DFT results

crystal  case  theory  remark  result
HfO2(-111) (monoclinic, fluorinated surface, 18.3 F/nm²)  reaction Hf* + 4 F* + 2 CO(g) → Hf vacancy + HfF4(CO)2(g) at a top Hf atom (originally bonded to already come out onto the surface, 6.3 Å from its site, and has 6 F), restructured surface, 1.31 nm² supercell  ωB97M-V//r2SCAN+rVV10  not checked against measurements; the surface has many rebuilt forms, and lower ones may exist; the surface is metastable, as it has a lower form  overall reaction energy per atom removed 2.39 eV
HfO2 with the monoclinic P21/c structure, Sr acceptors on 3.12% of the cation sublattice, O-site vacancies (1.56%) providing charge compensation  in-plane lattice fixed to the polar phase's (111) plane at +2% biaxial strain, most stable orientation of this phase, one Hf31SrO63 special quasirandom structure  PBEsol  not checked against measurements  calculated band-gap energy (counting any defect levels) 3.69 eV
TaCpN(CO) adsorbed on N-terminated ε-TaN(10-11)  -  rev-vdW-DF2  -  longest C-C bond length in the adsorbate 1.43 Å; d(C–O) in the adsorbate 1.34 Å; d(Ta–N) in the adsorbate 2.05 Å
the aqueous cleavage of the Si-Si bond of SiHF2-SiH3 (a cluster model of silicon) by F⁻  3 further explicit waters, etchant at 1 mol/L, associative path  B3LYP-D4/C-PCM  this method missed its lab check  Gibbs free energy increase at 25 °C between the two points that define the ωB97M-V barrier 89.0 kJ mol⁻¹